Computed values

| Crystal | System | Method | Remark | Thermochemical threshold energy at 0 K [eV] |
|---|---|---|---|---|
| gas-phase dissociative ionization e⁻ + SnMe3(NSi2H6) → SnMe3 + NSi2H6⁺ (rearranged) + 2 e⁻ | - | r2SCAN-D4//ωB97X-D3(BJ) | not checked against measurements | 9.50 |
| Br⁻ production by DEA to gas-phase CHFClBr with CHFCl as the neutral fragment | - | CCSD(T)//ωB97X-D3(BJ) | not checked against measurements | -0.53 |
| gas-phase dissociative ionization e⁻ + AsH2(NMe2) → AsH2 + NMe2⁺ + 2 e⁻ | - | PBE0-D3(BJ)//ωB97X-D3(BJ) | not checked against measurements; a ground state's spin is unsure; the ion is taken intact, though it has a lower isomer | 10.86 |
| gas-phase dissociative ionization e⁻ + BH3(NMe3) → BH2(NMe3) + H⁺ + 2 e⁻ | - | B2GP-PLYP-D3(BJ)//ωB97X-D3(BJ) | not checked against measurements | 17.84 |
| electron-induced heterolytic cleavage of gas-phase Ni(OAc) into the Ni cation and the OAc anion | - | ωB97M-V//ωB97X-D3(BJ) | not checked against measurements | 8.40 |
| gas-phase dissociative ionization e⁻ + YH(NHMe)2 → YH(NHMe)⁺ + NHMe + 2 e⁻ | - | B2GP-PLYP-D3(BJ)//ωB97X-D3(BJ) | not checked against measurements | 9.56 |
| the gas-phase dissociative ionization e⁻ + TeH(SH) → Te(SH) + H⁺ + 2 e⁻ | - | ωB97M-V//ωB97X-D3(BJ) | not checked against measurements | 16.01 |
| gas-phase dissociative ionization e⁻ + ZrF4(NCMe) → ZrF3(NCMe) + F⁺ + 2 e⁻ | NCMe: acetonitrile | ωB97M-V//ωB97X-D3(BJ) | not checked against measurements | 24.17 |